r²SCAN predicts that AgCu$_6$ (space group #71) has a volume per atom of 12.3 Å^3/atom.